| compound | space group | system | theory | remark | result |
|---|---|---|---|---|---|
| CuYP2 | P4/nmm | structure optimized with r2SCAN | r2SCAN + Boltzmann transport with a constant relaxation time | this method missed its lab check on Hall coefficients for a constant mean free path; the mean Hall coefficient's sign depends on the scattering that is assumed; so anisotropic that a polycrystal's value can lie far from the mean; numerically unsure, as it hardly conducts in one direction | ordinary weak-field Hall coefficient at 295 K (negative if electron-like) (field along a) -5.89 ×10⁻¹⁰ m³/C; ordinary weak-field Hall coefficient at 295 K (negative if electron-like) (field along c) 0.717 ×10⁻¹⁰ m³/C; ordinary weak-field Hall coefficient at 295 K (negative if electron-like) (averaged over directions) -3.69 ×10⁻¹⁰ m³/C |
| Al2CuIr | Cmme | at the r2SCAN equilibrium geometry, lattice constants ordered a < c < b | r2SCAN + spin-orbit coupling + Boltzmann transport with a constant relaxation time | the same calculation in r2SCAN missed its lab check on Hall coefficients for a constant mean free path; a component's sign depends on the scattering that is assumed; so anisotropic that a polycrystal's value can lie far from the mean | ordinary weak-field Hall coefficient at 295 K (negative if electron-like) (field along a) 65.8 ×10⁻¹⁰ m³/C; ordinary weak-field Hall coefficient at 295 K (negative if electron-like) (field along b) 30.9 ×10⁻¹⁰ m³/C; ordinary weak-field Hall coefficient at 295 K (negative if electron-like) (field along c) 26.0 ×10⁻¹⁰ m³/C; ordinary weak-field Hall coefficient at 295 K (negative if electron-like) (averaged over directions) 40.9 ×10⁻¹⁰ m³/C |
| Sc3MgRu2 | P4/mmm | r2SCAN structure | LAK + Boltzmann transport with a constant relaxation time | the same calculation in r2SCAN missed its lab check on Hall coefficients for a constant mean free path | ordinary weak-field Hall coefficient at 295 K (negative if electron-like) (field along a) 2.71 ×10⁻¹⁰ m³/C; ordinary weak-field Hall coefficient at 295 K (negative if electron-like) (field along c) -0.056 ×10⁻¹⁰ m³/C; ordinary weak-field Hall coefficient at 295 K (negative if electron-like) (averaged over directions) 1.79 ×10⁻¹⁰ m³/C |
| hcp strontium | - | structure optimized with r2SCAN | HSE06 + Boltzmann transport with a constant mean free path | the same calculation in r2SCAN missed its lab check | ordinary weak-field Hall coefficient at 295 K (negative if electron-like) (field along a) 7.23 ×10⁻¹⁰ m³/C; ordinary weak-field Hall coefficient at 295 K (negative if electron-like) (field along c) 21.0 ×10⁻¹⁰ m³/C; ordinary weak-field Hall coefficient at 295 K (negative if electron-like) (averaged over directions) 11.8 ×10⁻¹⁰ m³/C |